Calculated properties

Within PBEsol, Na2Hg3PbBi4 [P4/mmm] (wavelength: 633, thickness: 10) is found to have a minimum ħω_p over polarizations of 2.26 eV, a principal plasma energy ratio ħω_p,mid/ħω_p,max of 1, a 633 nm reflectivity of 68 %, a quasi-static Q_LSPR (−ε1/ε2) at 633 nm of 0.61, a L* of 88 and a CIELAB a* of -2.
Within r2SCAN+rVV10, NaH3S2 [C2/m] is found to have a density of 1.17 g/cc, a decomposition energy ΔEd (compound minus competing phases) of 57 meV atom⁻¹ and an E_coh per atom of 2.82 eV per atom.
Hg2InNbF6 [P3] was studied in r2SCAN+rVV10, where its formation energy equals -2.38 eV per atom.
CsSb2F7 [C2] (no spin) was studied in r²SCAN, where its calculated Eg (direct) equals 5.10 eV.
BaMn2As2 (barium manganese arsenide) [I4/mmm] was studied in r2SCAN+rVV10, where its density equals 5.75 g/cc, its decomposition energy ΔEd (compound minus competing phases) equals -183 meV atom⁻¹ and its E_coh per atom equals 4.05 eV per atom.
Rb2PbGeBr6 [Pc] was studied in r²SCAN, where its formation energy equals -1.33 eV per atom.
Within phonons alone in PBEsol, at 300 K, YPd2BeSi [I4mm] is found to have an electron mean free path at 300 K of 6.4 nm.
Sr2Y5As4 [P-3m1] was studied in PBEsol (remark: metallic, and in good metals electrons carry most of the heat), where its Debye average elastic wave velocity (vm) equals 1.99 km s⁻¹, its fastest elastic wave speed in any crystal direction equals 4.23 km s⁻¹, its minimum sound velocity over all directions equals 1.16 km s⁻¹, its longitudinal acoustic impedance of the polycrystalline aggregate equals 16.9 MRayl and its minimum lattice thermal conductivity at 300 K (Cahill model) equals 0.41 W/(m K).